Q: What does HSE06 give for carbon at the aluminum position next to the oxygen self-interstitial in alpha-aluminum(III) oxide (in its lowest form at each charge) (remark: not checked against measurements)?
A: The formation energy relative to the unstrained crystal at -1.5% hydrostatic volume strain, charge -3, Fermi energy at the valence band edge is 547 meV, the formation energy relative to the unstrained crystal at +1.5% hydrostatic volume strain, charge -3, Fermi energy at the valence band edge is -552 meV, the ΔE_form (-2% biaxial strain, (001) plane, q = -3, EF at VBM) is 780 meV, the ΔE_form (+2% biaxial strain, (001) plane, q = -3, EF at VBM) is -1566 meV, the ΔE_form (-1% strain, uniaxial stress ∥ [100], q = -3, EF at VBM, most stable orientation) is 65 meV and the ΔE_form (+1% strain, uniaxial stress ∥ [100], q = -3, EF at VBM, most stable orientation) is -322 meV.

Task: estimate the ωB97M-V/C-PCM//B3LYP-D4 result for Si–C bond scission by water in the low-k SiOCH cluster model Si(OSiH₃)₃–CH₃ under aqueous conditions (3 further explicit waters, in pure water, associative path) (remark: this method missed its lab check; a structure keeps a stray imaginary mode).
Answer: G_rel of the intermediate (adduct, 25 °C, separated reactants as reference) 109.0 kJ mol⁻¹

Q: What does HSE06 at r2SCAN's lattice give for platinum on a lattice site next to an oxygen interstitial in diamond cubic elemental silicon (charge -1, Cs symmetry)?
A: The ⟨d(O–Si)⟩ (defect O, 2 neighbors, 64-site cell, 1 k-point) is 1.623 Å.

Q: What does r2SCAN give for an extra Ru atom in amorphous Nb2O5 (charge 0, mean over cells' lowest sites) (remark: a learned potential made the glass)?
A: The atoms-in-molecules (AIM) charge on Ru is 0.71 e and the total magnetisation is 0 Bohr magnetons.

Q: What does HSE06 give for a boron interstitial in diamond-cubic germanium (Fd3̄m) (charge +1) (remark: from a small supercell, whose images affect the defect strongly)?
A: The distance between B and its nearest Ge neighbour is 2.14 Å, the bond-stretching force constant k between B and its nearest Ge neighbor is 6.4 eV/Å², the interatomic distance r_B–Ge (2nd nearest Ge) is 2.18 Å, the bond-stretching force constant between boron and its 2nd closest germanium atom is 5.3 eV/Å², the distance from B to each of its 3rd to 5th closest Ge neighbors is 2.34 Å and the B–Ge bond-stretching force constant k (3rd–5th closest Ge atoms) is 2.1 eV/Å².

Task: estimate the PBEsol result for the P21/c monoclinic phase of HfO₂ with Ce dopants occupying 3.12% of cation sites (stress-free, one quasi-random Hf31CeO64 cell).
Answer: shortest pseudocubic lattice parameter 5.112 Å, length of the middle pseudocubic axis 5.187 Å and longest pseudocubic lattice parameter 5.283 Å

Task: estimate the PBEsol result for CaF2 (Fm-3m) (fluorite-type structure, in tension along [111], other stresses relaxed).
Answer: σ_true at 1% tensile strain 0.84 GPa, σ_true at 2.5% tensile strain 2.00 GPa, σ_true at 5% tensile strain 3.58 GPa, σ_true at 7.5% tensile strain 4.73 GPa and σ_true at 10% tensile strain 5.45 GPa

Q: What does ωB97M-V//ωB97X-D3(BJ) give for gaseous BCl2(PH3) (name: dichloro(phosphine)boron)?
A: The B 2p weight in the hole orbital created by vertical ionization is 36 %, the Cl 3p weight in the hole orbital created by vertical ionization is 20 %, the H 1s weight in the hole orbital created by vertical ionization is 17 %, the P 3p weight in the hole orbital created by vertical ionization is 8 %, the proportion of the orbital vacated on vertical ionisation lying outside the occupied shells of the free atoms is 16 % and the RMS radius of the orbital vacated by vertical ionization is 1.9 Å.

Task: estimate the rev-vdW-DF2 result for the transition state for diffusion of P into the Al-terminated γ-TiAl(110) surface (indices of the four-atom cell, 1.5 P atoms/nm², between its most stable site on the surface and that up to 2.15 Å deep) (remark: the saddle leads to a state with a displaced host atom).
Answer: height of the phosphorus atom over the uppermost atoms of the pristine surface -0.52 Å, d_min(P–Ti) 2.38 Å, d_min(P–Al) 2.44 Å and QTAIM charge of P -1.73 e

Task: estimate the r2SCAN result for an In atom (neighbours O at 2.06, 2.14, 2.21 and 2.63 Å; H at 1.69 Å; nearest metal In at 3.17 Å; 1.69 Å from the defect) at an O vacancy holding two H (charge 0; as two H on metals; the missing O was bonded to 1 In, 1 Ga and 1 Zn; nearest metals Zn at 2.6 Å, In at 2.6 Å, Ga at 2.7 Å, Zn at 2.9 Å and Zn at 3.2 Å) in low-density amorphous InGaZnO₄ (5.53 g/cm³) (remark: such values missed their lab check, which had only other elements; a learned potential made the glass).
Answer: quadrupole coupling constant C_Q of ¹¹⁵In -591 MHz and ηQ 0.21

Q: What does HSE06 ΔSCF on r2SCAN+rVV10 geometries give for a C atom (bonded to 3 H and Hf) of intact adsorbed Hf(MeCp)2Me(OMe) on dried amorphous SiO2, with strained, exposed Si and 1.4 free OH per nm² (coverage 0.69 per nm²) (remark: its lab check passed, but had no case like this; one small patch, and a learned potential made the glass; the surface is metastable, as it has a lower form)?
A: The C 1s XPS binding energy referred to the vacuum level of the surface before adsorption and calibrated to a single measured peak is 288.20 eV.

Task: estimate the ωB97M-V/SMD//B3LYP-D4 result for the aqueous cleavage of the Ge-Si bond of GeH2(OH)-SiH3 (a cluster model of SiGe) by water (3 further explicit waters, in pure water, an alternative to the lowest path found, direct path with no adduct) (remark: this method missed its lab check; ωB97M-V's barriers for Ge and SiGe are far above those from measured etch rates).
Answer: Gibbs free energy barrier at 25 °C (largest rise from the reactants or any preceding minimum) 171.2 kJ mol⁻¹

Task: estimate the r2SCAN result for a rhodium interstitial in monoclinic hafnium(IV) oxide (P2₁/c) (net spin 1 μB at charge +2 and 0 μB at charge +1) (remark: the host also self-traps holes; such barriers missed their lab check, and real ones can be far lower).
Answer: Eb,p (classical, CC diagram, q = +1 before capture) 0.16 eV and Marcus activation energy for hole capture by the defect in charge state +1 0.11 eV

Task: estimate the r2SCAN-D4//ωB97X-D3(BJ) result for the gas-phase dissociation ZrCp(NH2) → Zr(NH2) + Cp (remark: not checked against measurements; a ground state's spin is unsure).
Answer: ΔE_diss(0 K) 4.56 eV

Q: What does PBEsol give for the (321) twin boundary in rutile SnO2 (remark: not checked against measurements)?
A: The work of separation is 1.85 J/m².

Task: estimate the HSE06 on r2SCAN+rVV10 geometries result for antipolar orthorhombic (Pbca) ZrO2 with Y on 12.5% of the cation sites and compensating vacancies on 3.12% of the O sites, with the dopants filling adjacent cation planes in turn, normal to the polar phase's c axis (stress-free, Zr28Y4O62 cell) (remark: not checked against measurements; the polar phase is strongly distorted).
Answer: energy relative to the polar orthorhombic Pca2_1 phase 0.4 meV per formula unit

Task: estimate the ωB97M-V//ωB97X-D3(BJ) result for gaseous Mo(C2H4)⁻ (quartet, anion of: (ethylene)molybdenum) (remark: a ground state's spin is unsure; spin-contaminated).
Answer: ΔE_elec(sextet − quartet) 0.12 eV

Q: What does r2SCAN with semicore states give for an O atom (bonded to 3 In and 1 Zn at 2.13 to 2.24 Å) in amorphous In-Zn mixed oxide with a molar In-to-Zn ratio of 1:1 (defect-free, quenched sample 3) (remark: such values missed their lab check; a learned potential made the glass)?
A: The C_Q(¹⁷O) is -1.91 MHz.

Q: What does r2SCAN+rVV10 give for monolayer SnSe (SnS type) (at +4% biaxial strain, in a form with no polar shift, on the polar form's lattice) (remark: not checked against measurements)?
A: The total energy with respect to the polar structure is 198.42 meV per 4-atom cell.

Q: What does r2SCAN give for an O atom (bonded to 3 In and 1 Ga; 3.83 Å from the defect) at interstitial H (charge +1; as a hydroxyl; nearest metals In at 2.8 Å, Ga at 2.9 Å, In at 2.9 Å, In at 3.1 Å and In at 3.1 Å) in amorphous In-Ga oxide (In:Ga = 3:1) (remark: not checked against measurements; a learned potential made the glass; includes a lasting rearrangement of the glass; without the cell's charged background, about 0.2 eV higher per unit of positive charge; with the core hole its sign may differ)?
A: The initial-state oxygen 1s core-electron binding energy minus its mean value in the film without defects is -0.18 eV and the defect-induced initial-state shift in the O 1s binding energy of the same atom is 0.01 eV.

Q: What does r2SCAN give for an O atom (bonded to 4 In; 3.77 Å from the defect) at interstitial H (charge -1; as H on metal; nearest metals In at 1.9 Å, In at 2.0 Å, In at 2.2 Å, Zn at 2.9 Å and Ga at 3.2 Å) in amorphous In-Ga-Zn oxide (In:Ga:Zn = 2:2:1) (remark: not checked against measurements; a learned potential made the glass; usually not the lowest form at this charge; without the cell's charged background, about 0.2 eV higher per unit of positive charge; with the core hole its sign may differ)?
A: The initial-state oxygen 1s core-electron binding energy minus its mean value in the film without defects is 0.00 eV and the defect-induced initial-state shift in the O 1s binding energy of the same atom is -0.20 eV.

Task: estimate the rev-vdW-DF2 result for solid Fe(C6H5O)(C5H5) (C6H5O has SMILES [O-]C=C1C=CC=C1) (molecular crystal, space group P212121, 4 formula units per primitive cell) (remark: this method missed its lab check on differences between like compounds; probably too high, as the crystal has no thermal expansion or disorder).
Answer: entropy of sublimation at 298 K and 1 bar 205 J/(mol K)

Task: estimate the detailed balance with unit sticking on r2SCAN+rVV10//rev-vdW-DF2 result for SiBr3I adsorbed on Si-terminated C54-TiSi2(111) (remark: the same calculation in rev-vdW-DF2 missed its lab check on binding energies).
Answer: log10 k_des (s⁻¹) at 200 °C 12.4, log10 k_des (s⁻¹) at 300 °C 13.1 and log10 k_des (s⁻¹) at 400 °C 13.6

Q: What does r2SCAN with a full core hole give for an O atom (neighbours Zn at 1.95 Å (which has 4 O), In at 2.09 Å (6 O), In at 2.20 Å (6 O)) in amorphous oxide with a metal composition of In:Ga:Zn = 2:1:2 (defect-free, quenched sample 3, 1 eV broadening, energy scale calibrated to ZnO's measured peak) (remark: not checked against measurements; a learned potential made the glass)?
A: The peak absorption cross section at the oxygen K edge (1st peak out of 4) is 0.96 Mb, the oxygen K-edge photoabsorption cross section at peak 2 of 4 is 0.77 Mb, the O K-edge XANES peak cross-section (peak 3 of 4) is 0.58 Mb and the O K-edge NEXAFS peak height (absolute cross section, 4th of 4 peaks) is 0.65 Mb.

Task: estimate the transition-state theory on ωB97M-V//PBE0-D3(BJ) result for the gas-phase reaction SiH3(NHEt) → SiH3(NH2) + C2H4 (remark: not checked against measurements).
Answer: log10[k∞(200 °C)/s⁻¹] -19.8, log10[k∞(300 °C)/s⁻¹] -14.0 and log10[k∞(400 °C)/s⁻¹] -10.0

Q: What does RPBE give for the hcp Ru(0001) / Al-terminated Cmmm Al2Ti(001) junction (listed from the bottom up, matched at 15:4 surface cells, strained by up to 1.8%, each crystal's close-packed rows turned from the last one's by 13°) (remark: the same calculation in r2SCAN missed its lab check; an idealized interface)?
A: The Ru/Al₂Ti work of adhesion, Ru lower and Al₂Ti upper is 3.46 J/m².

Task: estimate the DD-PBE0 result for a-In₂O₃ containing one V_O (mean over sites) (remark: a learned potential made the glass; not checked against measurements; leaves out sites that trap nothing, so probably too deep for the whole film; some of its traps are shallow in r2SCAN, and may ionise in a larger cell).
Answer: (2+/0) transition level below the conduction band -0.28 eV, depth of the ε(+2/0) transition level below the CBM, after any downhill hop at each charge -0.51 eV and ε(+2/0) below the CBM, with both charge states at the same site -0.18 eV

Q: What does PBEsol + Boltzmann transport with a constant mean free path give for D022 niobium trialuminide (I4/mmm) (r2SCAN structure) (remark: not checked against measurements)?
A: The three-axis-averaged transverse orbital Δρ/ρ(0) at Bℓ = 100 T nm (ℓ the mean free path) is 2.2 %, the three-axis-averaged transverse orbital Δρ/ρ(0) at Bℓ = 1000 T nm (ℓ the mean free path) is 71 %, the orbital magnetoresistance with field parallel to current (average of three axes, B times mean free path = 100 T nm) is 0.40 % and the orbital magnetoresistance with field parallel to current (average of three axes, B times mean free path = 1000 T nm) is 5.8 %.

Task: estimate the RPBE + defect scattering theory result for Sb on Co's site in CoSi2 (Fm-3m) (remark: not checked against measurements).
Answer: specific residual resistivity (dilute limit) 6.81 μΩ cm per at.%

Q: What does PBEsol give for the indium–vacancy pair in alpha-titanium (P6₃/mmc) (in the lowest form on its migration path) (remark: a rival form or path lies close; this method missed its lab check)?
A: The Ω_rel is -2.7 Å³.

Q: What does TASK give for a single oxygen vacancy co-decorated with H and F near the amorphous Al₂O₃/amorphous InGaZnO₄ heterointerface (0.4 Å into the amorphous Al2O3 from interface 2) (remark: one site in one model; shallow levels aren't counted; includes a wider rearrangement of the stack)?
A: The equilibrium trap charge state with EF at Ev of a-InGaZnO₄ is 2 e and the equilibrium charge state at EF = EC in a-InGaZnO₄ is 0.00 e.

Task: estimate the r2SCAN-D4/SMD//B3LYP-D4 result for the Si–O cleavage reaction Si(OSiH₃)₂(CH₃)–OSiH₃ + OH⁻ + N(CH₃)₄⁺ in water (cluster model of low-κ OSG) (3 further explicit waters, etchant at 1 mol/L, its parts already together, associative path) (remark: this method missed its lab check; the change with temperature is unreliable).
Answer: common logarithm of the transition-state theory (TST) rate per bond per second with 1 molar pre-associated etchant at 80 °C 2.9